Calculated properties

Ni2RhBi4 in No. 12 by r²SCAN → interband contribution to ε2 at 0.5 eV 79, interband contribution to ε2 at 0.75 eV 61, interband contribution to ε2 at 1 eV 51, interband contribution to ε2 at 1.25 eV 40, interband contribution to ε2 at 1.5 eV 27, interband contribution to ε2 at 2 eV 19
Sc2ReSi2 in No. 127 by r²SCAN → interband contribution to ε2 at 3 eV 13, interband contribution to ε2 at 5 eV 8.3
CaLa2Ni4Al2 in No. 12 by r²SCAN → interband contribution to ε2 at 3 eV 12, interband contribution to ε2 at 5 eV 5.1
Ba2GaAsN in No. 11 by r2SCAN+rVV10 → interband contribution to ε2 at 0.5 eV 5.9, interband contribution to ε2 at 0.75 eV 2.9, interband contribution to ε2 at 1 eV 6.2, interband contribution to ε2 at 1.25 eV 5.3, interband contribution to ε2 at 1.5 eV 5.9, interband contribution to ε2 at 2 eV 4.8
Pt2AuZn4 in No. 65 by r²SCAN → interband contribution to ε2 at 3 eV 9.8, interband contribution to ε2 at 5 eV 6.2
TaPt5Zn4 in No. 123 by r²SCAN → interband contribution to ε2 at 3 eV 11, interband contribution to ε2 at 5 eV 7.8
BiSc5Se4 in No. 71 by r²SCAN → interband contribution to ε2 at 3 eV 6.6, interband contribution to ε2 at 5 eV 8.0
Ca4HgSn2 in No. 166 by r²SCAN → interband contribution to ε2 at 0.5 eV 0.02, interband contribution to ε2 at 0.75 eV 1.9, interband contribution to ε2 at 1 eV 13, interband contribution to ε2 at 1.25 eV 30, interband contribution to ε2 at 1.5 eV 24, interband contribution to ε2 at 2 eV 25
Zr2Ni4GaAl in No. 164 by r²SCAN → interband contribution to ε2 at 3 eV 15, interband contribution to ε2 at 5 eV 10
Ba2Pd6AlB in No. 166 by r²SCAN → interband contribution to ε2 at 3 eV 11, interband contribution to ε2 at 5 eV 5.6
Cu5Au4Zn in No. 12 by r²SCAN → interband contribution to ε2 at 0.5 eV 75, interband contribution to ε2 at 0.75 eV 23, interband contribution to ε2 at 1 eV 11, interband contribution to ε2 at 1.25 eV 6.4, interband contribution to ε2 at 1.5 eV 4.1, interband contribution to ε2 at 2 eV 5.7
MoNiB in No. 11 by r²SCAN → interband contribution to ε2 at 3 eV 20, interband contribution to ε2 at 5 eV 13
Nb5Cr4Ru in P4/mmm by r²SCAN → interband contribution to ε2 at 3 eV 26, interband contribution to ε2 at 5 eV 18
Y3Pt5 in Cmcm by r²SCAN → interband contribution to ε2 at 3 eV 13, interband contribution to ε2 at 5 eV 7.4
BaPdGa in No. 198 by r²SCAN → interband contribution to ε2 at 0.5 eV 37, interband contribution to ε2 at 0.75 eV 17, interband contribution to ε2 at 1 eV 12, interband contribution to ε2 at 1.25 eV 15, interband contribution to ε2 at 1.5 eV 14, interband contribution to ε2 at 2 eV 21
AsTeO5 in No. 15 by r²SCAN → interband contribution to ε2 at 3 eV 0.95, interband contribution to ε2 at 5 eV 1.9